Calculated properties

Formula & Case & Method & Remark & Result \\
\hline
Al vacancy near the interface of a Si$_{3}$N$_{4}$ layer on the polar faces of Al$_{0.25}$Ga$_{0.75}$N & 3.9 Å into Al$_{0.25}$Ga$_{0.75}$N from interface 2, N-polarity (000$\bar{1}$) face of Al$_{0.25}$Ga$_{0.75}$N touching Si$_{3}$N$_{4}$, 4 bonds to N & DFT (r2SCAN) & one site in one model; shallow levels aren't counted; a nearby site is lower; a lower state of another sort isn't counted; the defect moves or rebonds away from this site & stable charge state at the VBM of Al$_{0.25}$Ga$_{0.75}$N 3 e; q(E$_{F}$ = E$_{CBM}$), Al$_{0.25}$Ga$_{0.75}$N -3 e \\
La$_{2}$O$_{3}$(0001) (hexagonal, hydroxylated, 10.0 OH/nm²) & surface O atom (bonded to 5 La; 3.3 Å below the adsorbate-free surface's top heavy atom) beside reacted HCOOH (split into CHO2 (on La) and H (on O)), at a coverage of 0.83/nm² & r2SCAN on r2SCAN+rVV10 geometries & one of several forms of this termination; the surface is metastable, as it has a lower form; other products may be lower & net Bader charge of the oxygen atom in the ground state -1.41 e \\
HfO$_{2}$ in the polar orthorhombic Pca2_1 structure with La replacing 3.12% and Y replacing 3.12% of the cations, charge-balanced by vacancies on 1.56% of the O sites & zero stress, one Hf$_{30}$LaYO$_{63}$ SQS supercell, best unconstrained minimum-energy path found for switching 32 f.u. & DFT (r2SCAN) & not checked against measurements & ferroelectric switching energy barrier 52.7 meV per formula unit \\
α-Al$_{2}$O$_{3}$ & silicon dopant on an aluminum site next to a magnesium dopant on an aluminum site, charge +1, spin 1/2, about C1 symmetry, nucleus: Si with 6 O at 1.76 to 1.89 Å, part of the defect, 5.56 Å from the atom with the most spin & hybrid DFT (HSE06) & the isotropic part lacks core polarization & Si-29 contact hyperfine constant 0.04 MHz; axial component b of the ²⁹Si hyperfine tensor (A∥ = a + 2b) -0.08 MHz \\